oxygen vacancy (V_O) close to the interface between amorphous SiO2 and amorphous InGaZnO4 (model 2), 1.2 Å into the amorphous InGaZnO4 from interface 1, total charge +2, reaction: H in the O vacancy + H on a nearby anion → the vacancy + H2; r²SCAN (remark: one path at one site in one model; the reactants have a lower arrangement; only H's modes are counted; not checked against measurements); zero-point correction to the forward barrier (with hydrogen): -0.133 eV; zero-point correction to the forward barrier (with deuterium): -0.094 eV; zero-point correction to the reverse barrier (with hydrogen): -0.027 eV; zero-point correction to the reverse barrier (with deuterium): -0.019 eV; zero-point correction to the reaction energy (with hydrogen): -0.106 eV; zero-point correction to the reaction energy (with deuterium): -0.075 eV
Si dangling bond back-bonded to three O atoms near the Si(001)/SiO2 interface, model 2, 2.6 Å into the amorphous SiO2 from interface 1, total charge 0, reaction: Si-H + H′2 → Si-H′ + HH′; r²SCAN (remark: one path at one site in one model; only H's modes are counted; the same calculation in HSE06 missed its lab check); zero-point correction to the forward barrier (with hydrogen): 0.066 eV; zero-point correction to the forward barrier (with deuterium): 0.047 eV; zero-point correction to the reverse barrier (with hydrogen): 0.042 eV; zero-point correction to the reverse barrier (with deuterium): 0.029 eV; zero-point correction to the reaction energy (with hydrogen): 0.025 eV; zero-point correction to the reaction energy (with deuterium): 0.017 eV
Si_3≡C• defect near the interface of SiO2 on the polar faces of 4H-SiC, 0.8 Å into the 4H-SiC from interface 2, the C face, (000-1), of 4H-SiC against SiO2, total charge +1, reaction: C-H + H on an anion → bare C + H2; r²SCAN (remark: one path at one site in one model; only H's modes are counted; the same calculation in HSE06 missed its lab check); zero-point correction to the forward barrier (with hydrogen): -0.203 eV; zero-point correction to the forward barrier (with deuterium): -0.143 eV; zero-point correction to the reverse barrier (with hydrogen): 0.041 eV; zero-point correction to the reverse barrier (with deuterium): 0.029 eV; zero-point correction to the reaction energy (with hydrogen): -0.243 eV; zero-point correction to the reaction energy (with deuterium): -0.172 eV
V_O near the a-Al2O3/a-In3GaZn2O8 interface, 0.6 Å into the amorphous In3GaZn2O8 from interface 2, total charge 0, reaction: the O vacancy + H2 → 2 H on its cations; r²SCAN (remark: one path at one site in one model; more than one step, with one saddle converged; the products have a lower arrangement; a lower spin state wasn't relaxed; only H's modes are counted; not checked against measurements); zero-point correction to the forward barrier (with hydrogen): -0.061 eV; zero-point correction to the forward barrier (with deuterium): -0.043 eV; zero-point correction to the reverse barrier (with hydrogen): -0.063 eV; zero-point correction to the reverse barrier (with deuterium): -0.045 eV; zero-point correction to the reaction energy (with hydrogen): 0.002 eV; zero-point correction to the reaction energy (with deuterium): 0.002 eV
a Si dangling bond (backed by three N) near the interface of Si3N4 on the polar faces of GaN, 1.0 Å into the amorphous Si3N4 from interface 2, the N face, (000-1), of GaN against Si3N4, total charge 0, reaction: Si-H → bare Si + H on a nearby anion; r²SCAN (remark: one path at one site in one model; the bonds that change differ from those named; only H's modes are counted; not checked against measurements); zero-point correction to the forward barrier (with hydrogen): -0.084 eV; zero-point correction to the forward barrier (with deuterium): -0.059 eV; zero-point correction to the reverse barrier (with hydrogen): -0.151 eV; zero-point correction to the reverse barrier (with deuterium): -0.107 eV; zero-point correction to the reaction energy (with hydrogen): 0.067 eV; zero-point correction to the reaction energy (with deuterium): 0.048 eV